Computed values

At the LAK on r2SCAN geometries level, a Ga atom (neighbours O at 1.82, 1.85 and 1.92 Å; H at 1.61 Å; nearest metal Zn at 2.79 Å; 1.61 Å from the defect) at an O vacancy holding one H (charge +1; as H on metal; the missing O was bonded to 1 Ga and 2 Zn; nearest metals Ga at 1.9 Å, Zn at 2.0 Å, Zn at 2.8 Å, Zn at 3.0 Å and Zn at 3.3 Å) in amorphous In-Ga-Zn oxide (In:Ga:Zn = 2:1:1) (remark: such values missed their lab check; a learned potential made the glass) shows a ⁷¹Ga C_Q of 18.6 MHz and an asymmetry parameter η of the electric field gradient tensor of 0.17.
At the ωB97M-V/SMD//B3LYP-D4 level, the reaction SiH(OH)₂-SiH₃ + OH⁻ (Si-Si cleavage, aqueous, Si cluster model) (3 further explicit waters, etchant at 1 mol/L, associative path) (remark: this method missed its lab check) shows a gas-phase electronic contribution to the activation free energy at 25 °C of 31.0 kJ mol⁻¹, a continuum solvation contribution to the Gibbs energy of activation at 25 °C of 8.4 kJ mol⁻¹, a zero-point component ΔE_ZPE of the Gibbs activation energy at 25 °C of -2.8 kJ mol⁻¹, a thermal enthalpy term in the activation free energy at 25 °C of -1.5 kJ mol⁻¹ and a ΔG‡ − ΔH‡ at 25 °C (entropic term, −TΔS‡) of 3.2 kJ mol⁻¹.
At the dielectric-dependent range-separated hybrid r2SCAN level, Te substituting for Se in free-standing monolayer GaSe shows a lowest-energy charge state for a mid-gap Fermi level of 0.00 e and a q of the only stable charge state of 0.00 e.
According to PBEsol on rescaled r2SCAN geometries, Al3Sc (Pm-3m) (remark: not checked against measurements) has a bulk ballistic conductance per unit area along [11̄0] at 300 K of 0.576 ×10¹⁵ S/m².
At the HSE06 ΔSCF on r2SCAN geometries level, a Ga atom (neighbours O at 1.80, 1.85, 1.87 and 1.88 Å; nearest metal Zn at 3.02 Å) in amorphous In-Ga-Zn oxide (In:Ga:Zn = 2:2:1) (defect-free, quenched sample 7) (remark: not checked against measurements; a learned potential made the glass) shows a Ga 2p chemical shift in binding energy, referenced to the average of all Ga sites in the defect-free film of -0.49 eV.
According to rev-vdW-DF2//r2SCAN+rVV10, the etch reaction Co(s) + CO(g) → Co(CO)(g) of Co bulk crystal (P63/mmc) (remark: only r2SCAN+rVV10 has a lab check's verdict) has a net reaction energy per atom removed of 3.04 eV.
At the rev-vdW-DF2 level, the band of the Si-H stretch of SiH2 bonded to Cl and O (2 modes per cell) at the reacting site after the step O-H* + SiH2Cl2 → O-SiH2Cl* + HCl on hydroxylated α-Al₂O₃(0001) with a bridging OH density of 15.3 nm⁻² (1.4 nm² cell) (remark: not checked against measurements; the product may have lower forms) shows an integrated IR absorption intensity per cell, polarised along the surface normal of 4.6 km/mol.
At the r2SCAN with HSE06 band edges level, ruthenium at an interstitial site in tritantalum pentanitride (Cmcm) (remark: a lower state may be missing) shows a zero-phonon line for hole capture in charge state +1 of 1.27 eV, a Franck–Condon shift for hole capture at charge +1 of 0.75 eV and a photoluminescence linewidth at 300 K for recombination of a valence-band hole with the defect in charge state +1 of 0.51 eV.
According to HSE06-D3(BJ)//r2SCAN+rVV10, the etch step (*Si)GeCl3 + H2O(g) → *SiH + GeCl3(OH)(g) (H2O breaking the last Ge-Si back bond) on Si(111) surface with each topmost Si atom bonded to one H atom (1.15 nm² cell) (remark: its k-points omit Γ, so the gap may be too wide) has a calculated E_gap (thin slab, incl. surface states, before reaction) of 1.85 eV, an energy of the highest occupied state of the initial slab, referenced to vacuum of -5.97 eV, a lowest unoccupied level of the slab relative to the vacuum level before reaction of -4.12 eV, a calculated band gap of the thin slab at the transition state, including surface states of 1.55 eV, a calculated gap between the highest occupied and lowest unoccupied levels of the thin slab, surface states included, after the step and loss of any gaseous product of 1.85 eV and an E_HOMO of the reacted slab (E_vac = 0, any gas product removed) of -5.27 eV.
According to RPBE//rev-vdW-DF2, the reaction Ru(cyclo[CH2CHCHCHCHCH])(cymene)* → Ru(cymene)* + cyclo[CH2CHCHCHCHCH]* on Ru(0001) (cymene: p-cymene) (remark: the barrier may be far too high, as the path may not begin at the reactant's lowest pose; no saddle, as the path falls straight to the products) has an energy barrier of the proposed pathway from the adsorbed reactant of 0.17 eV.
According to ωB97M-V/SMD//B3LYP-D4 with no outer waters, the aqueous [Ge(HO₂)(OH)₃(H₂O)] complex (trigonal bipyramidal, singlet, ligand bound by 1 O, protonated at O; ligand, in any protonation state: peroxide) has a HOMO level of -10.421 eV, a LUMO eigenvalue (state may have diffuse character) of 0.524 eV, a continuum solvation energy of -135.6 kJ mol⁻¹ and a magnitude of the dipole moment of 9.31 D.
At the r²SCAN level, interstitial H at the Σ5 (310)[001] symmetric tilt grain boundary in θ-CuAl2 (one solute atom per 0.91 nm²) (remark: not checked against measurements) shows a solute-induced change in the work of separation per solute atom in the Rice-Wang model, solute staying where cleavage leaves it (negative = embrittling) of -0.61 eV, a segregation-induced change in ideal work of fracture per unit area, solute staying at its as-cleaved site of -0.11 J m-2 and a ΔE_seg,FS of an interstitial solute from bulk CuAl₂, no solute repositioning after cleavage (negative if bound) of -0.58 eV.
According to PBE0-D3(BJ)//ωB97X-D3(BJ), the gas-phase dissociative electron attachment e⁻ + GeCl2(SMe2) → GeCl(SMe2) + Cl⁻ (remark: not checked against measurements) has a thermochemical threshold at 0 K of 0.47 eV.
At the ωB97M-V/SMD//B3LYP-D4 level, the second transition state in the aqueous cleavage of the Si-Si bond of SiH(SiH3)2-SiH3 (a cluster model of silicon) by F⁻ with NH4⁺ (3 further explicit waters, etchant at 1 mol/L, its parts already together, associative path; at this point: Si-O forms and Si-Si breaks) shows an IAO atomic charge at the Si centre of 0.68 e, a leaving Si atom charge (IAO) of -0.27 e and a Wiberg bond index of the forming Si–O bond of 0.04.
According to PBE0-D3(BJ) on r2SCAN+rVV10 geometries, the reaction As-As + H2O → As-OH + H-As of one molecule with one As-As bond in As₂Se₃ (amorphous) (at one 2.57 Å bond picked for a low transition state and for a low product, with the attacked As bonded to 2 Se and 1 As, and the leaving As to 2 Se and 1 As at angles of 97° and 98° to the bond) (remark: not checked against measurements; a learned potential made the glass) has a reactant complex energy with respect to the isolated molecule and the empty glass of -0.33 eV.
According to LAK + Boltzmann transport with a constant mean free path, TaPt3 (Pmmn) (r2SCAN structure, axes a < c < b) (remark: not checked against measurements) has a transverse orbital magnetoresistance Δρ/ρ at Bλ = 100 T nm (averaged over three axes) of 1.1 %, a transverse orbital magnetoresistance Δρ/ρ at Bλ = 1000 T nm (averaged over three axes) of 34 %, an orbital LMR at B × MFP = 100 T nm (mean of three axes) of 0.43 % and an orbital LMR at B × MFP = 1000 T nm (mean of three axes) of 11 %.